Simulation summary

When Cd-doped wurtzite ZnO with Cd on 8.33% of cation sites ((0001) film, +1% biaxial strain, one Zn44Cd4O48 SQS, single-domain) is calculated with LDA (remark: the same calculation in r2SCAN+rVV10 missed its lab check), the d33,f along the film normal is 7.30 pm/V.